Computed values

tetragonal FeBaO2 (P42/mmc, No. 131) (element: O, temperature: 1200, vacancies: 0) was studied in PET-OMat corrected by r2SCAN+U, by classical dynamics (remark: from a line fitted to a curved Arrhenius plot), where its activation energy for O diffusion in the perfect crystal from MD with a DFT-corrected potential equals 0.85 eV.